{"compound": "TaN", "space_group": "P-62m", "system": "Bi_Ta center, lowest-energy inequivalent site", "method": "r2SCAN meta-GGA", "Bader charge on Bi [e]": 0.74, "Bi site moment, m(Bi) [Bohr magnetons]": 0, "relaxation volume ΔV_rel [Å^3]": 6.8, "shortest bismuth-nitrogen distance [angstrom]": 2.28, "shortest bismuth-tantalum distance [angstrom]": 2.96}
{"compound": "fluorinated α-Al₂O₃ (0001) with terminal and bridging F coverages of 5.1 and 5.1 nm⁻²", "system": "recoil ejection of F from the surface, 14.99 eV primary knock-on atom F, 2.33 Å deeper than the outermost atom, 3 F–Al bonds to the slab, directed along the normal toward vacuum, 1.37 nm² cell, 0 K, one simulation", "method": "r2SCAN molecular dynamics", "change in potential energy ΔU at t = 4.41 fs [eV]": 0.92, "change in potential energy ΔU at t = 9.07 fs [eV]": 3.12, "change in potential energy ΔU at t = 13.39 fs [eV]": 5.34, "change in potential energy ΔU at t = 19.45 fs [eV]": 6.29, "change in potential energy ΔU at t = 26.44 fs [eV]": 6.74, "change in potential energy ΔU at t = 35.99 fs [eV]": 7.97}